Task: estimate the PBEsol ΔSCF on r2SCAN+rVV10 geometries result for a C atom (in C6H16NSi; bonded to H, N and 2 C; one of 2 alike) of reacted SiH3(NiPr2) (split into C6H16NSi (on Hf and O) and H (on Hf)) on clean (001)-oriented monoclinic HfO₂ surface (adsorbate coverage of 0.95 per nm²) (remark: not checked against measurements; the surface is metastable, as it has a lower form; other products may be lower).
Answer: core-level C 1s binding-energy shift (relative to C bonded to H, N and 2 C in gaseous SiH3(NiPr2)) -0.14 eV

Task: estimate the RPBE on rescaled r2SCAN geometries result for a freestanding nanowire (growth direction [001], diameter 0.92 nm) of hafnium disilicide (HfSi₂) (Cmcm, #63) (15 atoms per unit cell, composition Hf₅Si₁₀) (remark: not checked against measurements; partly reconstructed from the ideal cut).
Answer: excess energy with respect to bulk at 0 K 0.763 eV/atom and surface excess energy based on nominal area at 0 K 1.71 J/m^2

Task: estimate the r²SCAN result for an O atom (of a hydroxyl; neighbours In at 2.11 Å (which has 5 O), In at 2.17 Å (5 O); H at 0.974 Å; 0.97 Å from the defect) at interstitial H (charge -1; as a hydroxyl; nearest metals Ga at 2.5 Å, In at 2.7 Å, In at 2.8 Å, In at 3.2 Å and Ga at 3.2 Å) in amorphous In-Ga-Zn oxide (In:Ga:Zn = 1:4:1) (remark: not checked against measurements; a learned potential made the glass; metals trap two of the electrons, and in HSE06 such forms are almost never as stable as charge +1; without the cell's charged background, about 0.2 eV higher per unit of positive charge; with the core hole its sign may differ).
Answer: O 1s binding energy shift in the initial-state approximation, relative to the O mean in the pristine film 0.21 eV and initial-state O 1s core-level binding energy shift relative to the same atom in the defect-free structure 0.01 eV

Q: What does r2SCAN+rVV10//rev-vdW-DF2 give for the reaction CH3CH2I* → CH3CHI* + H* on Ru(0001) precovered with 0.6 cymene per nm² (1.59 nm² cell, cymene: p-cymene) (remark: the same calculation in rev-vdW-DF2 missed its lab check on clean surfaces' barriers; only an estimate, as no saddle converged; the clean surface's cell may differ in width; the clean surface's value is doubtful; further bonds break past the saddle; the top lies below the separated reactants or products)?
A: The ΔETS relative to the clean surface (gas-phase reference for both) is 0.41 eV.

Q: What does r2SCAN+rVV10 give for a C atom (in C2H5Zn; bonded to 3 H and C) of the adsorbed product of the step Si-H* + ZnEt2 → Si-ZnEt* + C2H6 on Si0.5Ge0.5(100)-(2×1), with one H on each dimer atom (coverage 0.82 per nm²) (remark: one random arrangement of the alloy; the product may have lower forms)?
A: The C-H bond distance is 1.09 Å, the bonded C–C distance is 1.53 Å and the z − z(top heavy atom of the adsorbate-free surface) is 3.4 Å.

Task: estimate the r²SCAN result for an additional Ar atom in a-Ti₃₅Al₁₅N₅₀ (in one cell, at the highest saddle of the easiest endless path, with nearby atoms Ti 2.41, Ti 2.49, Ti 2.60, N 2.64, N 2.66, Ti 2.66, N 2.72, N 2.76, Ti 2.84 Å away, without zero-point energy) (remark: not checked against measurements; the glass itself settled at a site, which makes this unsure; a most stable site has a host atom moved to another place, and a lower one may have been missed; an unconverged hop may be higher; for H in metallic glasses such barriers are mostly above the measured ones; a learned potential made the glass).
Answer: Ea,diff 4.88 eV

Task: estimate the r²SCAN result for a Si dangling bond (backed by two Si and one Ge, a centre of the Pb family) near the interface of SiO2 on Si0.75Ge0.25(001) strained to Si (0.9 Å into the Si0.75Ge0.25 from interface 1, total charge 0, reaction: Si• + H2S → Si-SH + H) (remark: one path at one site in one model; the released atom ends up bonded, not free; not checked against measurements).
Answer: forward energy barrier 0.42 eV, barrier height for the reverse reaction 0.91 eV and ΔE = E_final − E_initial -0.49 eV

Task: estimate the DD-PBE0 on HSE06 geometries result for Cd at the Ge position (Cd_{Ge}) in rutile germanium(IV) oxide (P4₂/mnm, #136) (charge -1, spin 1/2, about D2h symmetry, nucleus: Ge with 6 O at 1.85 to 1.91 Å, 3.45 Å from the atom with the most spin, mean of 4 alike).
Answer: e²qQ/h of ⁷³Ge 12.0 MHz and local spin population from Voronoi analysis -0.001 electrons